Calculated properties

Calculations on the H_Si defect 1.6 Å beneath the Ni/Si-terminated (010) surface of NiSi (axes b < a < c, H sits at the side of the vacancy, whose formation is included) with BEEF-vdW on rescaled rev-vdW-DF2 geometries (remark: the same calculation in rev-vdW-DF2 missed its lab check on pure metals; metastable, as a structure with a displaced host atom lies lower) yield a substitution energy E_sub, H on Si site, μ_H = ½ μ(H2, gas), μ_Si = μ(bulk Si) of 1.45 eV and an energy of segregation from the corresponding site 5.0 Å deep to this site (negative if favorable) of -0.15 eV.